Computed values

crystal & space group & method & result \\
\hline
SrPt3Al9 & R32 & r2SCAN & C11 213 GPa; C12 79.6 GPa; C13 49.1 GPa; C33 235 GPa; C44 65.4 GPa; C14 0.0 GPa \\
K₄CuV₅O₁₅Cl & P4 & r2SCAN shifted to the HSE06 gap & ordinary refractive index at 589 nm 1.95; real part of the refractive index for E ∥ c at 589 nm 1.90 \\
Y₂Rh₃PtIn₂ intermetallic & P3m1 & r2SCAN & reflectivity (450 nm) 51 %; reflectivity (550 nm) 57 %; reflectivity (633 nm) 59 %; reflectivity (650 nm) 59 % \\
Ba₂SbI & R-3m & r2SCAN+rVV10 & average Bader volume of Ba 31.5 Å3; average Bader volume of Sb 59.9 Å3; average Bader volume of I 57.9 Å3 \\
ordered Mg₀.₅Zn₀.₅Al & I-4m2 & r2SCAN & Zn 3d partial density of states at the Fermi level per eV per Zn atom 0.013; Al 3p partial density of states at the Fermi level per eV per Al atom 0.37 \\
Y₃Pd₂Ga₇ intermetallic & Cmmm & r2SCAN & number of electrons in occupied 4p states per Ga atom 2.1; centre of gravity of the occupied Ga 4p states with respect to the Fermi energy -2.93 eV \\
Th(NO3)2(OH)2·2H2O & C2/c & r2SCAN+rVV10 & C11 107 GPa; C12 36.4 GPa; C13 17.0 GPa; C22 89.6 GPa; C23 34.5 GPa; C33 47.0 GPa \\
Rb3NpPu3S8 & R-3m & r2SCAN+rVV10 & Np local moment 3.04 Bohr magnetons; Pu local moment 4.72 Bohr magnetons \\
MgCdTeSe & I2₁2₁2₁ & r2SCAN+rVV10 shifted to the HSE06 gap & long-wavelength refractive index 2.38; ε_inf 5.65; real part of the complex refractive index at 589 nm 2.60; static electronic birefringence 0.002; birefringence at a wavelength of 589 nm 0.005; optical absorption edge at 1 μm⁻¹ (direct transitions only) 2.25 eV \\
Pt₃Cu₃Ga₂ intermetallic & Pmmm & r2SCAN & real part of the dielectric constant at a wavelength of 633 nm -6.9; ε″(633 nm) 21 \\
MgAg4Al3 & C2/m & r2SCAN & density of states at the Fermi energy 0.18 per eV per atom \\
TiCoPdAl intermetallic & F-43m & r2SCAN & number of electrons in occupied 3p states per Al atom 2.6; centre of gravity of the occupied Al 3p states with respect to the Fermi energy -3.44 eV \\
thallium magnesium ruthenium oxide (TlMgRu₂O₈) & C2/m & r2SCAN & average Bader charge of Tl 0.92 e; average Bader charge of Mg 1.78 e; average Bader charge of Ru 2.21 e; average Bader charge of O -0.89 e \\
copper cobalt rhodium sulfide (CuCoRhS₄) & P4₁22 & HSE06 & theoretical electronic band gap 0.0 eV \\
C₁₇H₂₀AlNS & P-1 & r2SCAN+rVV10 & average Bader charge of N -1.44 e; average Bader charge of H 0.02 e; average Bader charge of Al 2.39 e; average Bader charge of C -0.10 e; average Bader charge of S 0.31 e \\
rubidium potassium gadolinium fluoride (RbK₂GdF₆) & C2/m & r2SCAN & electron effective mass at 15° from the a axis 0.58 m0; me* along b 0.59 m0; electron effective mass at 15° from the normal to the ab plane 0.63 m0 \\
Sc₃Pt₂Ga₉ intermetallic & Immm & r2SCAN & N(EF) with SOC 0.32 per eV per atom \\
AmMoO₄Br & P-1 & r2SCAN & average volume per atom 19 A^3/atom \\
rhodium zinc tin silicide (Rh₄Zn₂SnSi) & P4/mmm & r2SCAN & imaginary dielectric function ε2 (interband only) at 0.5 eV 30; imaginary dielectric function ε2 (interband only) at 0.75 eV 18; imaginary dielectric function ε2 (interband only) at 1 eV 18; imaginary dielectric function ε2 (interband only) at 1.25 eV 18; imaginary dielectric function ε2 (interband only) at 1.5 eV 16; imaginary dielectric function ε2 (interband only) at 2 eV 15 \\
palladium protactinium bromide (PdPaBr₆) & C2/m & r2SCAN+rVV10 & m*_DOS (electrons) 8.6 m0; effective density of states in the conduction band at 300 K 6.3e+20 per cm³; E(next same-spin CB) − E(lowest CB) 0.10 eV; hole effective mass mh* 3.7 m0; hole DOS effective mass 7.4 m0; effective density of states for holes at T = 300 K 5.1e+20 per cm³ \\
lutetium niobium boride (LuNbB₄) & P6/mmm & r2SCAN & average volume per atom 10 A^3/atom \\
MgPt2Zn3 & P6/mmm & r2SCAN & theoretical electronic band gap 0.0 eV \\
IrCu2Zn & P4/mmm & r2SCAN & dNN(Cu–Cu) 2.59 angstrom; first-neighbor distance r(Ir–Zn) 2.59 angstrom \\
C₉H₁₂BNO₄ & P2₁ & r2SCAN+rVV10 & theoretical lowest direct bandgap 4.09 eV \\